Relaxed structures from a DFT study of a single Ag adatom on Au(111) under 3% of biaxial tension

They can include metastable forms and reference structures, such as a clean host or a free molecule. Learned potentials proposed many of the starting structures, and made any amorphous part.

A clean slab (Au64), relaxed in r2SCAN+rVV10 with the first 32 atoms held:
64
Lattice="11.9465 0 0 5.9732 10.346 0 0 0 22.6" pbc="T T F"
Au 1.493 0.862 2
Au 4.48 0.862 2
Au 7.467 0.862 2
Au 10.453 0.862 2
Au 2.987 3.449 2
Au 5.973 3.449 2
Au 8.96 3.449 2
Au 11.947 3.449 2
Au 4.48 6.035 2
Au 7.467 6.035 2
Au 10.453 6.035 2
Au 13.44 6.035 2
Au 5.973 8.622 2
Au 8.96 8.622 2
Au 11.947 8.622 2
Au 14.933 8.622 2
Au 2.987 1.724 4.367
Au 5.973 1.724 4.367
Au 8.96 1.724 4.367
Au 11.947 1.724 4.367
Au 4.48 4.311 4.367
Au 7.467 4.311 4.367
Au 10.453 4.311 4.367
Au 13.44 4.311 4.367
Au 5.973 6.897 4.367
Au 8.96 6.897 4.367
Au 11.947 6.897 4.367
Au 14.933 6.897 4.367
Au 7.467 9.484 4.367
Au 10.453 9.484 4.367
Au 13.44 9.484 4.367
Au 16.426 9.484 4.367
Au 0 0 6.616
Au 2.987 0 6.616
Au 5.973 0 6.616
Au 8.96 0 6.616
Au 1.493 2.587 6.616
Au 4.48 2.587 6.616
Au 7.467 2.587 6.616
Au 10.453 2.587 6.616
Au 2.987 5.173 6.616
Au 5.973 5.173 6.616
Au 8.96 5.173 6.616
Au 11.947 5.173 6.616
Au 4.48 7.76 6.616
Au 7.467 7.76 6.616
Au 10.453 7.76 6.616
Au 13.44 7.76 6.616
Au 1.493 0.862 8.895
Au 4.48 0.862 8.895
Au 7.467 0.862 8.895
Au 10.453 0.862 8.895
Au 2.987 3.449 8.895
Au 5.973 3.449 8.895
Au 8.96 3.449 8.895
Au 11.947 3.449 8.895
Au 4.48 6.035 8.895
Au 7.467 6.035 8.895
Au 10.453 6.035 8.895
Au 13.44 6.035 8.895
Au 5.973 8.622 8.895
Au 8.96 8.622 8.895
Au 11.947 8.622 8.895
Au 14.933 8.622 8.895

A clean slab (Au64), relaxed in PBEsol with the first 32 atoms held:
64
Lattice="11.8955 0 0 5.9477 10.3018 0 0 0 22.5035" pbc="T T F"
Au 1.487 0.859 1.992
Au 4.461 0.859 1.992
Au 7.435 0.859 1.992
Au 10.409 0.859 1.992
Au 2.974 3.434 1.992
Au 5.948 3.434 1.992
Au 8.922 3.434 1.992
Au 11.896 3.434 1.992
Au 4.461 6.009 1.992
Au 7.435 6.009 1.992
Au 10.409 6.009 1.992
Au 13.382 6.009 1.992
Au 5.948 8.585 1.992
Au 8.922 8.585 1.992
Au 11.896 8.585 1.992
Au 14.869 8.585 1.992
Au 2.974 1.717 4.349
Au 5.948 1.717 4.349
Au 8.922 1.717 4.349
Au 11.896 1.717 4.349
Au 4.461 4.292 4.349
Au 7.435 4.292 4.349
Au 10.409 4.292 4.349
Au 13.382 4.292 4.349
Au 5.948 6.868 4.349
Au 8.922 6.868 4.349
Au 11.896 6.868 4.349
Au 14.869 6.868 4.349
Au 7.435 9.443 4.349
Au 10.409 9.443 4.349
Au 13.382 9.443 4.349
Au 16.356 9.443 4.349
Au 0 0 6.586
Au 2.974 0 6.586
Au 5.948 0 6.586
Au 8.922 0 6.586
Au 1.487 2.575 6.586
Au 4.461 2.575 6.586
Au 7.435 2.575 6.586
Au 10.409 2.575 6.586
Au 2.974 5.151 6.586
Au 5.948 5.151 6.586
Au 8.922 5.151 6.586
Au 11.896 5.151 6.586
Au 4.461 7.726 6.586
Au 7.435 7.726 6.586
Au 10.409 7.726 6.586
Au 13.382 7.726 6.586
Au 1.487 0.859 8.847
Au 4.461 0.859 8.847
Au 7.435 0.859 8.847
Au 10.409 0.859 8.847
Au 2.974 3.434 8.847
Au 5.948 3.434 8.847
Au 8.922 3.434 8.847
Au 11.896 3.434 8.847
Au 4.461 6.009 8.847
Au 7.435 6.009 8.847
Au 10.409 6.009 8.847
Au 13.382 6.009 8.847
Au 5.948 8.585 8.847
Au 8.922 8.585 8.847
Au 11.896 8.585 8.847
Au 14.869 8.585 8.847

A clean slab (Au64), relaxed in RPBE with the first 32 atoms held:
64
Lattice="12.2306 0 0 6.1153 10.592 0 0 0 23.1374" pbc="T T F"
Au 1.529 0.883 2.048
Au 4.587 0.883 2.048
Au 7.644 0.883 2.048
Au 10.702 0.883 2.048
Au 3.058 3.531 2.048
Au 6.115 3.531 2.048
Au 9.173 3.531 2.048
Au 12.231 3.531 2.048
Au 4.587 6.179 2.048
Au 7.644 6.179 2.048
Au 10.702 6.179 2.048
Au 13.759 6.179 2.048
Au 6.115 8.827 2.048
Au 9.173 8.827 2.048
Au 12.231 8.827 2.048
Au 15.288 8.827 2.048
Au 3.058 1.765 4.471
Au 6.115 1.765 4.471
Au 9.173 1.765 4.471
Au 12.231 1.765 4.471
Au 4.587 4.413 4.471
Au 7.644 4.413 4.471
Au 10.702 4.413 4.471
Au 13.759 4.413 4.471
Au 6.115 7.061 4.471
Au 9.173 7.061 4.471
Au 12.231 7.061 4.471
Au 15.288 7.061 4.471
Au 7.644 9.709 4.471
Au 10.702 9.709 4.471
Au 13.759 9.709 4.471
Au 16.817 9.709 4.471
Au 0 0 6.769
Au 3.058 0 6.769
Au 6.115 0 6.769
Au 9.173 0 6.769
Au 1.529 2.648 6.769
Au 4.587 2.648 6.769
Au 7.644 2.648 6.769
Au 10.702 2.648 6.769
Au 3.058 5.296 6.769
Au 6.115 5.296 6.769
Au 9.173 5.296 6.769
Au 12.231 5.296 6.769
Au 4.586 7.944 6.769
Au 7.644 7.944 6.769
Au 10.702 7.944 6.769
Au 13.759 7.944 6.769
Au 1.529 0.883 9.103
Au 4.587 0.883 9.103
Au 7.644 0.883 9.103
Au 10.702 0.883 9.103
Au 3.058 3.531 9.103
Au 6.115 3.531 9.103
Au 9.173 3.531 9.103
Au 12.231 3.531 9.103
Au 4.587 6.179 9.103
Au 7.644 6.179 9.103
Au 10.702 6.179 9.103
Au 13.759 6.179 9.103
Au 6.115 8.827 9.103
Au 9.173 8.827 9.103
Au 12.231 8.827 9.103
Au 15.288 8.827 9.103
